Simulation summary

Formula  Symmetry  System  experiment  Theory  Remark  Result
cubic trilithium antimonide  -  neutral Sb-site vacancy (V_Sb), in the lithium-rich limit, using a cell of 64 atoms  -  PBE+D3(BJ)  doubtful: it includes the strain energy of another functional's geometry  defect formation enthalpy ΔH_f 1.01 eV
Al3In5P2Sb6  Pm  -  -  PET-OMat-S (machine-learned potential)  -  E_form -0.15 eV atom⁻¹
Li4Zn3CdAs4  P-43m  -  -  PBE+D3(BJ)+U  -  mean atomic volume 17.3 Å³/atom
molybdenum mononitride  P63/mmc  (10-10) face, slab thickness = 12.4 Å  -  r2SCAN+rVV10  doubtful: it includes the strain energy of another functional's geometry  E_surf 2.58 J/m^2
Al4CuRh  I422  (100) face, slab thickness = 9.1 Å  -  r²SCAN  doubtful: it includes the strain energy of another functional's geometry  E_surf 1.58 J/m^2
dicobalt arsenide  Pnma  -  Co2As (phase not stated): formation enthalpy -13.5 kcal/mol (298 K)  GGA-PBEsol  doubtful  E_form -0.21 eV atom⁻¹
CGe3  P63mc  neutral Ge-on-C antisite (Ge_C), in the carbon-rich limit, using a cell of 32 atoms  -  DFT-LDA  doubtful: it includes the strain energy of another functional's geometry  defect formation enthalpy ΔH_f -2.65 eV
NbTa  Pm-3m  (110) face, slab thickness = 11.6 Å  -  GGA-PBEsol  -  D(E) averaged from about 0.2 eV below to about 0.2 eV above E_F 1.349 states/eV per atom